DFT results

Within r²SCAN, NbCsB2O6 (#31) is found to have a formation energy of -2.7 eV per atom.
CuCsCl2 (#140) was studied in r²SCAN, where its formation energy equals -1.4 eV per atom.